Calculated properties

| compound | symmetry | case | observed | theory | theoretical Eg [eV] |
|---|---|---|---|---|---|
| CsRb2At3 | P-3m1 | - | - | PBE0 | 4.58 |
| BaSrAg4Ge2Si2 | Amm2 | - | - | HSE12s | 0.00 |
| HfS2Se4Zr2 | P3m1 | biaxially strained by +1.5% in the (0001) plane | - | LDA | 0.43 |
| rubidium tellurite (Rb2TeO3) | P321 | biaxially strained by -1.5% in the (0001) plane | - | HISS | 5.33 |
| AgHS | Aem2 | biaxially strained by +1.5% in the (100) plane | - | MVS | 2.47 |
| 1T-NbSe2 | P-3m1 | -0.75% uniaxial strain along [1-100] | unstrained NbSe2 (trigonal prismatic polymorph): band gap = 0 eV (a metal, no gap) | HSE06+D3(BJ) | 0.00 |
| LaLiOS | P4/nmm | - | - | mTASK | 5.06 |
| Ti2FeIr2CuGa2 | P-4m2 | - | - | HISS | 0.00 |
| InN6Sc5 | Pmmm | - | - | TPSSh | 1.12 |
| Mg3Nb2O8 | C2/m | - | - | HSE06 | 5.95 |
| Ta3Zn2Zr | Fmm2 | - | - | HSE06 | 0.00 |
| zinc-blende ZnS | F-43m | +2% uniaxial strain along [110] | unstrained ZnS (zincblende, F-43m): band gap = 3.68 eV (300 K) | HSE06 | 3.30 |